formula; symmetry; functional; result
AuCuS4; No. 13; r²SCAN; "electron effective mass at 7° from the c axis 0.25 m0; electron effective mass m* along a direction tilted 7° from the reciprocal axis a* 0.64 m0; electron effective mass along the b axis 0.80 m0"
F6Li2MgV; No. 146; r2SCAN+U; "ab-plane effective electron mass 0.62 m0; electron effective mass along c 0.61 m0"